crystal; symmetry; system; method; remark; result
In6GaAs3Sb4; Cm, monoclinic; 1 GPa; r²SCAN; -; calculated bandgap 0.00 eV
YRh2PtB; P4/mmm; -; PBEsol+SOC; -; N(E) within ~0.2 eV of E_F 0.056 states/eV per atom
MgZn2O3; I-4m2, tetragonal; -; r²SCAN; -; atomic volume 11.8 Å3/atom
SrCu2Te2; I4/mmm, tetragonal; uniaxial strain ∥ [100]: +1.2%; BLYP; -; atomic volume 26.9 Å3/atom
Pb4CdS5; I4/m; -; TM; -; atomic volume 25.0 Å3/atom
Rb2HfBrI5; I4mm; on the lattice of Cs2HfBrI5; PBEsol; -; calculated bandgap 1.99 eV
SrCaC4N4S4; C2, monoclinic; -; PBEsol; -; atomic volume 17.7 Å3/atom
TaRhNiCu; I-4m2; -; MACE-MPA-0 (machine-learned potential); -; incompressibility 227 GPa
RuCo3; R-3m, rhombohedral; -; PBEsol; without LO-TO splitting; highest phonon wavenumber at q = 0 (without LO–TO splitting) 266 cm^-1
YSc2AlN4; Cmmm, orthorhombic; +2.4% biaxial strain parallel to (010); rSCAN; -; "energy relative to the unstrained structure 12.85 meV/atom; mean in-plane stress (negative in compression) 7.175 GPa"
Ag8TeF6; R-3; -; MS1; -; N(E) within ~0.4 eV of E_F 0.156 states/eV per atom
RbCdYBr5Cl; P1; -; PET-MAD-S 1.6 (machine-learned potential); -; "polycrystalline transverse sound velocity 1.175 km/s; Debye temperature (elastic) 117.4 K"
AlGa3Se4; C2, monoclinic; -; EV93; doubtful; orientationally averaged effective hole mass (harmonic average) 0.690 m_0
ZrSnPtS6; P3m1, trigonal; -; optPBE-vdW; -; "orientationally averaged effective hole mass (harmonic average) 1.482 m_0; isotropic shear modulus μ (Hill approximation) 22.50 GPa; Young's modulus (Voigt–Reuss–Hill average) 55.56 GPa; elastic stiffness c11 138.2 GPa; elastic stiffness c12 33.81 GPa"
YPt; Pm-3m, cubic; -; HSE06; -; "N(E) within ~0.2 eV of E_F 0.460 states/eV per atom; ⟨v_F⟩ 9.495 10⁵ m/s"
ZrSi2CGe2; Imm2, orthorhombic; -3% biaxial strain parallel to (100); AM05; -; N(E) within ~0.2 eV of E_F 0.352 states/eV per atom
VSbO5; P4/nmm, tetragonal; -; rVV10; doubtful: it relaxed to a cell whose proportions differ from the given one's by over 8%; wavenumber of the lowest-lying optical phonon at the Brillouin zone centre (negative if imaginary) -95.12 cm^-1
Mg6S5Se; C2/m; -; r²SCAN; -; ΔH_f -1.65 eV atom⁻¹
SnSi2; I-4m2, tetragonal; +2% biaxial strain parallel to (001); r²SCAN; -; atomic volume 25.2 Å3/atom
Mg2ZnCdSe4; Cm, monoclinic; -; PBEsol; -; atomic volume 25.6 Å3/atom
Ta3HfV2C6; P4mm; -; OFR2; -; atomic volume 10.7 Å3/atom
TlPN2; Fd-3m, cubic; -; PBEsol; without LO-TO splitting; highest phonon wavenumber at q = 0 (without LO–TO splitting) 1273 cm^-1
ZrN2O6F2; P-3m1, trigonal; -; HSE06+D3; -; calculated bandgap 4.61 eV
Rb2LaBiS4; P2/m, monoclinic; -; CAM-B3LYP; -; "isotropic shear modulus μ (Hill approximation) 24.24 GPa; Young's modulus (Voigt–Reuss–Hill average) 60.67 GPa; highest zone-center phonon frequency of the computed cell 264.0 cm^-1; Hill-averaged Poisson ratio 0.252; aggregate compressional wave velocity V_P 4.054 km/s; polycrystalline transverse sound velocity 2.336 km/s"